{"compound": "2-atom Cu cluster on α-cristobalite SiO2(101) with 4.9 Cl per 100 Å²", "system": "unreacted with the surface", "method": "rev-vdW-DF2", "remark": "the same calculation in r2SCAN+rVV10 missed its lab check", "energy of the heaped or upright form less the flat-lying form [eV]": 0.21}
{"compound": "Ni_5 adsorbed on the (2×2) O(hcp)/Ru(0001) surface at 0.25 ML O coverage", "system": "unreacted with the surface", "method": "RPBE", "remark": "the same calculation in r2SCAN+rVV10 missed its lab check; rests on an intact structure that is metastable against reacting with the surface", "energy of the heaped or upright form less the flat-lying form [eV]": 0.63}
{"compound": "Ta_4 cluster on 1L-MoS2", "system": "unreacted with the surface", "method": "r2SCAN+rVV10", "remark": "this method missed its lab check; rests on an intact structure that is metastable against reacting with the surface", "energy of the heaped or upright form less the flat-lying form [eV]": -1.41}
{"compound": "a 5-atom Co cluster on bare TiN(111), ending in Ti", "system": "unreacted with the surface", "method": "r2SCAN+rVV10", "remark": "this method missed its lab check; the program warned about an electronic state; the slab's magnetism may be an artefact", "energy of the heaped or upright form less the flat-lying form [eV]": 1.55}